1. B<sub>2</sub>NP [R3m, no. 160]: TPSS (remark: doubtful: it includes the strain energy of another functional's geometry) ΔE<sub>f</sub> -0.2 eV atom⁻¹
2. MgGe<sub>2</sub>O<sub>5</sub> [Cmcm, no. 63]: optB88-vdW (remark: doubtful: it includes the strain energy of another functional's geometry) ΔE<sub>f</sub> -2.1 eV atom⁻¹
3. Ti2TaIn [P4/mmm]: PBEsol ΔE<sub>f</sub> -0.2 eV atom⁻¹
4. NaLuTe<sub>2</sub> [P-3m1, no. 164]: BEEF-vdW ΔE<sub>f</sub> -1.3 eV atom⁻¹
5. ordered Na<sub>0.5</sub>Li<sub>0.5</sub>NbO<sub>2</sub> [P-3m1, no. 164], 1:1 superlattice: PBEsol ΔE<sub>f</sub> -2.4 eV atom⁻¹
6. CrSi<sub>2</sub> [P6<sub>4</sub>22, no. 181]: PBEsol ΔE<sub>f</sub> -0.5 eV atom⁻¹ [experiment: formation enthalpy = -80 kJ/mol (298 K)]
7. ordered W<sub>0.5</sub>Mo<sub>0.5</sub>SiC<sub>2</sub> [P3m1, no. 156]: OFR2 (remark: doubtful: it includes the strain energy of another functional's geometry) ΔE<sub>f</sub> 0.1 eV atom⁻¹
8. Cu2HgTiS4 [I-42m]: LDA ΔE<sub>f</sub> -0.7 eV atom⁻¹